Computed values

hcp Ru in P63/mmc (-3.6% biaxial strain in the (11-20) plane) was studied in MACE-MPA-0 (machine-learned potential), where its lowest zone-centre optic mode frequency (negative when imaginary) equals 205.5 cm^-1.
Within PBE, hexagonal GaN (-1.5% isotropic strain within the (0001) plane) is found to have a lowest zone-centre optic mode frequency (negative when imaginary) of 134.7 cm^-1, a mean clamped-ion dielectric constant of 5.906 and a directionally averaged long-wavelength refractive index of 2.430. Experimentally, unstrained GaN (wurtzite, P63mc) has an electronic permittivity of 5.35 (high-frequency) and a refractive index of 2.35 (at 1000 nm).
monoclinic Ge3 Ir2 Pt2 Si1 in Pm (in the Pt₂Ni₂SiGe₃ lattice) was studied in r2SCAN, where its calculated bandgap energy equals 0.00 eV.
Within PBEsol, hexagonal P1 Ti1 in P6₃/mmc is found to have a total magnetic moment per atom of 0.10 Bohr magnetons per atom.
Within PBE, tetragonal Co1 Fe2 Ni1 in P4/mmm (under uniaxial strain of -0.5% in the [001] direction) is found to have a total magnetic moment per atom of 1.91 Bohr magnetons per atom.
Within PBE, tetragonal Hf1 O6 Pb2 Sn1 in P4/mmm (in the Pb₂SnTiO₆ lattice) is found to have a calculated minimum direct band gap of 2.484 eV.
α-quartz SiO₂ in P3₁21 (under uniaxial strain of +1% in the [0001] direction) was studied in PBEsol, where its calculated bandgap energy equals 5.68 eV. In experiments on unstrained SiO2 (quartz, P3121), the band gap is 9.0 eV (approximate).
trigonal Cr1 Mn1 P1 Sb1 in P3m1 (in the CrMnPAs lattice) was studied in r2SCAN, where its total magnetic moment per atom equals 1.16 Bohr magnetons per atom.
CsLiMoO4 in F-43m was studied in PBE, where its GH equals 11.83 GPa, its Young's modulus E in the Hill approximation equals 31.58 GPa, its C11 equals 40.08 GPa, its C12 equals 27.66 GPa and its C44 equals 18.20 GPa.
Within WC+SOC, face-centered cubic Pt is found to have a mean density of states in a window of roughly ±0.2 eV centred on EF of 1.583 states/eV per atom and an average band velocity magnitude at EF of 4.070 10⁵ m/s.
Within GFN1-xTB (tight binding), orthorhombic Al4 As1 P2 Sb1 in Pmm2 (under uniaxial strain of -1.5% in the [001] direction) (remark: without LO-TO splitting) is found to have a maximum zone-center phonon frequency (no LO-TO splitting) of 412 cm^-1.
Within PBE+D3, trigonal Bi6 Se1 Te5 in P3m1 (-3% biaxial strain parallel to (0001), zero out-of-plane strain) (remark: doubtful: it includes the strain energy of another functional's geometry) is found to have an E_strain of 32.79 meV/atom.
Within HSE06@PBE, an atomically thin sheet of Ga1 In1 Te2 is found to have a calculated bandgap energy of 1.79 eV.
monoclinic C3 Nb1 Ta2 in C2/m (under uniaxial strain of +2.4% in the [001] direction) was studied in PBE, where its average volume per atom equals 11.4 Å³ per atom.
trigonal C2 Si1 W1 in P3m1 (P3m1 configuration, 38% heteroatomic pairs) was studied in SevenNet-l3i5 (machine-learned potential), where its average volume per atom equals 11.7 Å³ per atom.
Within SCAN, monoclinic Fe2 Ir1 Ni1 in P2/m (remark: not the ground state) is found to have a mean density of states in a window of roughly ±0.2 eV centred on EF of 0.874 states/eV per atom, an average band velocity magnitude at EF of 3.202 10⁵ m/s, a spin polarization near the Fermi level of -40.82 % and a largest local spin magnetic moment μ_spin of 3.006 μB.
Within rev-vdW-DF2, trigonal Bi3 Ge1 Sc1 Se7 in P3m1 is found to have a directional harmonic mean hole mass ⟨1/mh*⟩⁻¹ of 0.315 m₀.
orthorhombic B4 V1 Y1 in Pmmm was studied in PET-OMAD-S (machine-learned potential), where its lowest zone-centre optic mode frequency (negative when imaginary) equals 245.7 cm^-1.
monoclinic Au3 Bi1 In2 in C2/m was studied in PBE, where its mean density of states in a window of roughly ±0.2 eV centred on EF equals 0.407 states/eV per atom.
monoclinic S1 Se2 Te1 Zn4 in Pm (+0.75% isotropic strain within the (010) plane) was studied in PBE, where its conduction-band effective mass equals 0.11 m₀.
Within PET-OMat-S (machine-learned potential), an atomically thin sheet of S2 Ta1 (+1% in-plane biaxial strain) is found to have a lowest zone-centre optic mode frequency (negative when imaginary) of 219.4 cm^-1.
Nb2WCrN4 in Amm2 (-2% biaxial strain in the (001) plane) was studied in PET-OMat-S (machine-learned potential), where its average volume per atom equals 10.0 Å³ per atom.
Within PBE+rVV10L, Ca3Ag3PBi2 in P-6 (remark: doubtful: it includes the strain energy of another functional's geometry) is found to have a formation energy per atom of -0.62 eV per atom.
SnGe2O6 in C222 (on the lattice of SnSi2O6) was studied in HSE06@PBE, where its calculated minimum direct band gap equals 4.598 eV.